{"compound": "Zn2GaCr3O8", "space_group": "R-3m", "method": "r2SCAN", "volume [Å³/atom]": 10.3}
{"compound": "LiCuFeF6", "space_group": "P42nm", "method": "r2SCAN", "formation energy [eV/atom]": -2.47}
{"compound": "PdRu(SO4)3", "space_group": "P-1", "method": "r2SCAN", "formation energy [eV/atom]": -1.16}
{"compound": "LaCuOTe", "space_group": "P4/nmm", "method": "HSE06", "volume [Å³/atom]": 20.6}
{"compound": "Ta2TcFe", "space_group": "Fm-3m", "method": "PBE", "net magnetic moment [μB/atom]": 0.00}
{"compound": "LaPt3B2", "space_group": "P6/mmm", "method": "r2SCAN", "remark": "the magnetic order is undecided", "net magnetic moment [μB/atom]": 0.00}
{"compound": "Ba3USb3", "space_group": "R3c", "method": "PBE", "largest atomic moment [μB]": 2.64, "magnetisation [T]": 0.00, "size of the spin polarisation at Fermi level [%]": 0.0, "lead of parallel spins over the best other order [meV per magnetic atom]": -30}
{"compound": "Mg2NiNF3", "space_group": "P4/mmm", "method": "r²SCAN+rVV10", "formation energy [eV/atom]": -2.33}
{"compound": "vanadyl molybdate", "space_group": "P4/n", "system": "bands: r2scan", "method": "r2SCAN", "width of the frontier d band [eV]": 0.71, "strongest hopping in the frontier d bands [eV]": 0.079, "dimensions in which the strong hoppings join the ions": 2, "spread of the frontier d orbitals' levels [eV]": 0.00}
{"compound": "ZnAl2Sb2Te", "space_group": "Imm2", "method": "a fit to the RPA's screening (on r²SCAN's bands)", "inverse range of the screening [Å⁻¹]": 1.14}
{"compound": "YThB8", "space_group": "Cmmm", "method": "r2SCAN", "volume [Å³/atom]": 10.5}
{"compound": "TlPaSe3", "space_group": "P6_3mc", "method": "r²SCAN+rVV10", "formation energy [eV/atom]": -1.10}
{"compound": "NaFeS2", "space_group": "I-42d", "method": "r2SCAN", "largest atomic moment [μB]": 3.40, "magnetisation [T]": 0.00, "lead of parallel spins over the best other order [meV per magnetic atom]": -437}
{"compound": "cesium tetrachlorogallate", "space_group": "Cc", "method": "optB86b-vdW", "net magnetic moment [μB/atom]": 0.00}
{"compound": "In2TiCl6", "space_group": "Fm-3m", "method": "r²SCAN+rVV10", "net magnetic moment [μB/atom]": 0.00}
{"compound": "LiOsWO6", "space_group": "P4_2nm", "method": "r²SCAN+rVV10", "formation energy [eV/atom]": -1.87}
{"compound": "FeTcO4", "space_group": "C2/m", "method": "r²SCAN+U", "calculated band gap [eV]": 0.00}
{"compound": "calciborite (CaB2O4)", "space_group": "Pccn", "experiment": "CaB2O4 (Pbcn): formation enthalpy -2.994 eV/atom (298 K)", "method": "HSE06", "formation energy [eV/atom]": -2.83}
{"compound": "GdH2Cl", "space_group": "R-3m", "method": "r²SCAN+rVV10", "calculated band gap [eV]": 1.84}
{"compound": "Cs3MnI5", "space_group": "I4/mcm", "method": "r²SCAN+rVV10", "remark": "the magnetic order is undecided", "net magnetic moment [μB/atom]": 0.00}
{"compound": "chromium dibromide", "space_group": "I4_1/a", "method": "a study of an altermagnet's splitting in HSE06 (with r²SCAN+U+rVV10's k-mesh correction)", "mean altermagnetic splitting in HSE06 [eV]": 0.050}
{"compound": "MnNi3Be4", "space_group": "I4/mmm", "system": "element: Be", "method": "PBEsol, harmonic", "root-mean-square displacement of Be along one axis at 298 K by PBEsol [Å]": 0.082}
{"compound": "Cr5O8", "space_group": "C2", "method": "r²SCAN+U", "volume [Å³/atom]": 9.8}
{"compound": "lanthanum chromate(V)", "space_group": "P6_222", "method": "r²SCAN+U", "formation energy [eV/atom]": -2.73}
{"compound": "MnFeF6", "space_group": "P-3", "method": "r²SCAN+U", "density [g/cm³]": 3.11, "energy above competing phases [meV/atom]": 18}
{"compound": "Rb2TlFeF6", "space_group": "Fm-3m", "method": "r²SCAN with spin-orbit coupling in second variation", "orbital moment of the most magnetic atom in r2SCAN [μB]": 0.010}
{"compound": "CrMnCo4Si2", "space_group": "P4/mmm", "method": "PBE", "largest atomic moment [μB]": 2.92, "magnetisation [T]": 1.17, "size of the spin polarisation at Fermi level [%]": 100, "lead of parallel spins over the best other order [meV per magnetic atom]": 60}
{"compound": "KCu6As3", "space_group": "Cm", "method": "PBEsol, at 300 K with vibrations", "volume at 300 K with vibrations by PBEsol [Å³ per atom]": 18.83}
{"compound": "MgTa2O4", "space_group": "Pnnm", "method": "r2SCAN", "bulk modulus [GPa]": 187}
{"compound": "NiFe2VO6", "space_group": "R32", "method": "r2SCAN", "volume [Å³/atom]": 9.8}
{"compound": "epsilon-dititanium nitride", "space_group": "P4_2/mnm", "experiment": "density 4.913 g/cm³ (X-ray density)", "method": "r2SCAN", "density [g/cm³]": 4.95, "energy above competing phases [meV/atom]": -52, "cohesive energy [eV/atom]": 6.18, "states at Fermi level [per eV per atom]": 0.45}
{"compound": "L21 Rh2MnSi", "method": "r2SCAN", "net magnetic moment [μB/atom]": 1.25}